Computed values

Calculations on NaCePu₂Se₄ (P2/m) with r²SCAN+rVV10 yield a minimum sodium–selenium bond distance d_min of 2.96 angstrom, a minimum plutonium–selenium bond distance d_min of 2.96 angstrom and a minimum cerium–selenium bond distance d_min of 2.98 angstrom.
Calculations on Sc₅ZrIn₄ (P4/mmm) with DFT (r2SCAN) yield a minimum scandium–indium bond distance d_min of 3.12 angstrom and a Zr–Zr nearest-neighbor distance of 3.20 angstrom.
With r²SCAN+rVV10, we obtain for CdS2O3·2H2O (P21/c) a minimum hydrogen–oxygen bond distance d_min of 0.97 angstrom, a minimum sulfur–oxygen bond distance d_min of 1.45 angstrom, a S–S nearest-neighbor distance of 2.07 angstrom and a minimum cadmium–oxygen bond distance d_min of 2.33 angstrom.
Calculations on BiPd2F8 (C2/m) with r²SCAN+rVV10 yield a minimum palladium–fluorine bond distance d_min of 1.96 angstrom and a minimum bismuth–fluorine bond distance d_min of 2.24 angstrom.
Calculations on Y₂Au₃Ga (Pmm2) with DFT (r2SCAN) yield a minimum gold–gallium bond distance d_min of 2.55 angstrom, an Au–Au nearest-neighbor distance of 2.74 angstrom and a minimum yttrium–gold bond distance d_min of 3.07 angstrom.
Calculations on ScZrCu₃ (C2/m) with DFT (r2SCAN) yield a Cu–Cu nearest-neighbor distance of 2.33 angstrom, a minimum zirconium–copper bond distance d_min of 2.63 angstrom and a minimum scandium–copper bond distance d_min of 2.66 angstrom.
With DFT (r2SCAN), we obtain for La₃RhIr₂Sn₃ (P6̄2m) a minimum rhodium–tin bond distance d_min of 2.81 angstrom, a minimum iridium–tin bond distance d_min of 2.89 angstrom and a minimum lanthanum–iridium bond distance d_min of 3.10 angstrom.
With DFT (r2SCAN), we obtain for Rh₄SnSb (Cmcm) a minimum rhodium–antimony bond distance d_min of 2.62 angstrom, a minimum rhodium–tin bond distance d_min of 2.70 angstrom and a Rh–Rh nearest-neighbor distance of 2.72 angstrom.
With r²SCAN+rVV10, we obtain for La₇GeP₅ (Cmcm) a minimum lanthanum–phosphorus bond distance d_min of 2.88 angstrom and a minimum lanthanum–germanium bond distance d_min of 3.07 angstrom.
With DFT (r2SCAN), we obtain for Y₁₀Al₃Bi₃ (P6̄2m) a minimum yttrium–aluminum bond distance d_min of 3.07 angstrom, a minimum yttrium–bismuth bond distance d_min of 3.09 angstrom and an Y–Y nearest-neighbor distance of 3.13 angstrom.
Calculations on ordered ZnGa₀.₈Al₀.₂ (Pmmn) with DFT (r2SCAN) yield a minimum zinc–gallium bond distance d_min of 2.60 angstrom, a Zn–Zn nearest-neighbor distance of 2.60 angstrom and a minimum gallium–aluminum bond distance d_min of 2.69 angstrom.
With r²SCAN+rVV10, we obtain for Tl₃SmAc₂Se₆ (C2/m) a minimum samarium–selenium bond distance d_min of 2.94 angstrom, a minimum actinium–selenium bond distance d_min of 3.10 angstrom and a minimum thallium–selenium bond distance d_min of 3.30 angstrom.
Calculations on NaAuP (C2/m) with DFT (r2SCAN) yield a P–P nearest-neighbor distance of 2.25 angstrom, a minimum gold–phosphorus bond distance d_min of 2.39 angstrom and a minimum sodium–phosphorus bond distance d_min of 2.85 angstrom.
Calculations on CaCdI4 (C2/m) with r²SCAN+rVV10 yield a minimum cadmium–iodine bond distance d_min of 3.01 angstrom and a minimum calcium–iodine bond distance d_min of 3.10 angstrom.
Calculations on Sr₄AsP₂ (I4̄2d) with r²SCAN+rVV10 yield a minimum strontium–phosphorus bond distance d_min of 3.05 angstrom and a minimum strontium–arsenic bond distance d_min of 3.11 angstrom.
Calculations on MnCo5 (Cmmm) with DFT (r2SCAN) yield a Co–Co nearest-neighbor distance of 2.41 angstrom and a minimum manganese–cobalt bond distance d_min of 2.54 angstrom.